Computed values

According to r2SCAN, the three-layer twin on (111) in C in Fd3̄m (both interfaces combined) has an excess volume per unit fault area, ΔV/A of 0.056 Å.
At the r2SCAN level, the coherent (111) twin boundary in InAs in F4̄3m (rotation twin, p = 10×10²⁰ cm⁻³) shows an excess volume per unit fault area, ΔV/A of 0.017 Å.
At the r2SCAN level, the (101̄0) IDB* in AlN in P6₃mc (εzz = +3% (z ∥ plane normal), enthalpy at the corresponding fixed σzz) shows an excess volume per unit fault area, ΔV/A of 0.036 Å.
At the r2SCAN level, the SSSF (3,1) on (0001) in SiC in P6₃mc (4H polytype, Zhdanov notation read towards the Si face, 3% tensile strain normal to the plane, work against the constant normal stress included) shows an excess volume per unit fault area, ΔV/A of 0.001 Å and a potential energy offset for electrons across the fault, cation-face side minus anion-face side of -0.003 eV.
According to r2SCAN, the intrinsic I2 fault on the (0001) plane in Re in P6₃/mmc (remark: rough) has an excess volume per unit fault area, ΔV/A of 0.01 Å.
According to r2SCAN, the intrinsic SF on (111) in Ag in Fm3̄m (εzz = +3% (z ∥ plane normal), enthalpy at the corresponding fixed σzz) (remark: rough) has an excess volume per unit fault area, ΔV/A of 0.01 Å.
At the r2SCAN level, the (0001) I1 intrinsic stacking fault in GaN in P6₃mc (in-plane biaxial strain of −2% (negative = compressive)) shows an excess volume per unit fault area, ΔV/A of 0.003 Å and a potential energy offset for electrons across the fault, cation-face side minus anion-face side of -0.067 eV.
At the r2SCAN level, the coherent (111) twin boundary in ScAl₃ in Pm3̄m (normal strain of −3% across the plane (negative = compressive), σ⊥ held at the resulting value and its work included) (remark: rough) shows an excess volume per unit fault area, ΔV/A of -0.05 Å.
According to r2SCAN, the intrinsic SF on (111) in BN in F4̄3m has an excess volume per unit fault area, ΔV/A of 0.037 Å and a potential energy offset for electrons across the fault, cation-face side minus anion-face side of 0.082 eV.
At the r2SCAN level, the twin-like I3 (T2) stacking fault on (0001) planes in Ge in P6₃/mmc shows an excess volume per unit fault area, ΔV/A of -0.052 Å.
At the r2SCAN level, the midpoint of the slip by 1/3[1-100] on (0001) in a random hcp Ru0.667Mo0.333 alloy (without segregation) (remark: rough) shows an out-of-plane expansion at the fault of 0.07 Å.
According to r2SCAN, the intrinsic SF on (111) in GaP in F4̄3m (at a hole carrier density nh of 10×10^20 cm^-3) has an excess volume per unit fault area, ΔV/A of 0.036 Å.
According to r2SCAN, the I2 stacking fault on (0001) in a random wurtzite Al0.917Sc0.083N alloy (unsegregated) has an out-of-plane expansion at the fault of 0.098 Å.
At the r2SCAN level, the I2 stacking fault on (0001) in a random wurtzite Al0.833B0.167N alloy (unsegregated) shows an out-of-plane expansion at the fault of 0.063 Å.
At the r2SCAN level, the intrinsic SF on (111) in BAs in F4̄3m (at a hole carrier density nh of 10×10^20 cm^-3) shows an excess volume per unit fault area, ΔV/A of 0.045 Å.
At the r2SCAN level, the intrinsic SF on (111) in InSb in F4̄3m (normal strain of −3% across the plane (negative = compressive), σ⊥ held at the resulting value and its work included) shows an excess volume per unit fault area, ΔV/A of 0.038 Å and a potential energy offset for electrons across the fault, cation-face side minus anion-face side of 0.002 eV.